Calculated properties

[LDA+U] CuAgCoBr4 (I-4, no. 82), -1.5% strain applied along the [110] axis: maximum atom-resolved spin moment = 2.625 μ_B